{"compound": "interstitial In near the a-Al2O3/a-InGa3Zn2O8 interface", "system": "5.7 Å into the amorphous InGa3Zn2O8 from interface 2, bonded to 6 O at charge +3, bonded to 1 In + 3 O at charge +1", "method": "HISS", "remark": "one site in one model; a metastable level in HSE06; the glass itself may hold the carrier; the same calculation in HSE06 missed its lab check", "transition level above valence band of amorphous InGa3Zn2O8 (+2/+1) [eV]": 2.89}